Calculated properties

Within RPBE ΔSCF on r2SCAN+rVV10 geometries, a C atom (bonded to H, 2 C and Ru; one of 6 alike) of intact adsorbed Ru(EtCp)2 on distorted form of the adsorbate-free c-TaN(100) surface (surface concentration Γ = 0.65 nm⁻²) (remark: not checked against measurements; the thin slab distorts; the surface is metastable, as it has a lower form; a lower magnetic state wasn't used; partly dissociated, with a bond stretched by over 18%; the slab is probably too thin, so it may be 0.4 eV off; a bond of the surface opens; a charge-transfer final state, so the main line may lie higher) is found to have a core-level C 1s binding-energy shift (relative to C bonded to H, 2 C and Ru in gaseous Ru(EtCp)2, a mean over 6 such atoms, after adding the adsorbate-free surface's work function) of -2.00 eV. Within PBEsol on rescaled r2SCAN geometries, a free-standing wire, 0.43 nm across and running along [0001], of tungsten carbide (WC) [P6̄m2] (4 atoms per unit cell, composition W₂C₂, competing magnetic state with local moments up to 0.9 μ_B summing to 1.01 μ_B) (remark: partly reconstructed from the ideal cut; a lower magnetic state may have been missed) is found to have an energy per 4-atom cell relative to the spin state with moments of up to 1.01 μB summing to 0.56 μB of 0.044 eV.